Computed values

ordered Sc0.5In0.5N (P3m1), (11-20)-oriented surface, 3.5 Å thin film; optB88-vdW (remark: doubtful: it includes the strain energy of another functional's geometry); surface energy σ 1.55 J/m²
ordered K2Se0.5Te0.5 (R-3m), (11-20)-oriented surface, 8.3 Å thin film; DFT (PBEsol); surface energy σ 0.24 J/m²
TaVC2 (P4/mmm), (110)-oriented surface, 6.5 Å thin film; PET-OMAD-S (machine-learned potential); surface energy σ 1.48 J/m²
InGa2Al2P5 (Imm2), (100)-oriented surface, 7.8 Å thin film; DFT (PBEsol); surface energy σ 0.86 J/m²
tetragonal WSi2 (I4/mmm), (110) surface, 20.4 Å film; DFT (PBE) (remark: doubtful: it includes the strain energy of another functional's geometry); surface energy σ 2.32 J/m²
RuNiAl2 (P4/mmm), (110) surface, 4.2 Å film; DFT (PBEsol); surface energy σ 2.32 J/m²
FeCu4Al5 (P4/mmm), (101)-oriented surface, 5.7 Å thin film; PET-OMat-S (machine-learned potential); surface energy σ 1.57 J/m²
Ni3In2Bi2 (C2/m), (001) surface, 5.2 Å film; DFT (PBE); surface energy σ 0.37 J/m²
ThCr2Si2-type BaZn2As2, (101)-oriented surface, 7.8 Å thin film; r²SCAN+D3(BJ) (remark: doubtful: it includes the strain energy of another functional's geometry); surface energy σ 0.80 J/m²
ordered Ta0.5Nb0.5N (Imm2), (100)-oriented surface, 5.8 Å thin film; optB88-vdW (remark: doubtful: it includes the strain energy of another functional's geometry); surface energy σ 3.53 J/m²
ilmenite-type MgSiO3, (0001)-oriented surface, 9.2 Å thin film; PBE+D3 (remark: doubtful: it includes the strain energy of another functional's geometry); surface energy σ 1.37 J/m²
ordered Hf0.5Zr0.5O2 (Pmmn), (100)-oriented surface, 5.3 Å thin film; SevenNet-l3i5 (machine-learned potential); surface energy σ 1.60 J/m²